First-principles data

B4Te3SeS4 (P1) / HSE06+D3 (remark: doubtful: the cell and its end members may not have kept one structure) / excess enthalpy over a mechanical mixture of P-1 BSeS and P-1 BTeS: 0.963 meV/atom